Calculated properties

Within rev-vdW-DF2, the transition-state structure for H diffusing into TaSi₂(101̄2) (Si termination) (1.0 H atoms/nm², between its most stable site on the surface and that up to 2.15 Å deep) is found to have a signed vertical distance of H above the clean slab's top atoms of -0.87 angstrom, a distance between H and the closest Si atom of 1.61 angstrom and a Bader effective charge of H of -0.59 e. Within rev-vdW-DF2, atomic H on the Si-terminated C54-TiSi2(111) surface (axes a < b < c, the most weakly bound atom of an adsorbed layer of 10.3 H atoms/nm² (7 per cell), with the others left on the surface, most stable site) (remark: the clean surface is partly reconstructed; the layer reconstructs the surface, and other reconstructions may be lower) is found to have a signed vertical distance of H above the clean slab's top atoms of -0.36 angstrom, a distance between H and the closest Si atom of 1.85 angstrom, a distance between H and the closest Ti atom of 1.90 angstrom, a d(H–nearest H) of 1.95 angstrom, a distance d_H–H to the nearest neighbouring H of the overlayer of 1.95 angstrom and a Bader effective charge of H of -0.52 e.